DFT results

Within DFT-HSE06, vacant O site near the boundary between HfO$_2$ and GaN(0001) (a-HfO$_2$/GaN(000-1) N-face, interface 2, 3.9 Å into the a-HfO$_2$, site bonded to 4 Hf) (remark: one site in one model; one charge is only metastable; the defect moves or rebonds away from this site; a lower structure may be missing; this method missed its lab check; includes rebonding) is found to have a position of the vertical +1 → +2 level above the top of the valence band of GaN of 1.26 eV and a configuration coordinate displacement ΔQ for the +2/+1 transition of 12.2 amu^½ Å.